First-principles data

crystal; system; functional; remark; isotropic hyperfine constant A_iso of ¹¹⁵In [MHz]; weakest principal hyperfine coupling to the indium-115 nucleus [MHz]; A_mid(¹¹⁵In) (hyperfine principal value of intermediate magnitude) [MHz]; ¹¹⁵In hyperfine coupling tensor principal component (largest in magnitude) [MHz]
amorphous InGaZnO4; "In atom (neighbours O at 2.03, 2.08, 2.11 and 2.21 Å; nearest metal Ga at 2.95 Å; 2.33 Å from the defect) at an O vacancy (charge +1; the missing O was bonded to 1 In and 2 Ga; nearest metals Ga at 2.2 Å, In at 2.3 Å, Ga at 2.9 Å, In at 2.9 Å and Zn at 3.6 Å)"; LAK on r2SCAN geometries; "not checked against measurements; a learned potential made the glass; the isotropic part lacks core polarization; this form is never the stable one in HSE06"; 1706; 1635; 1646; 1838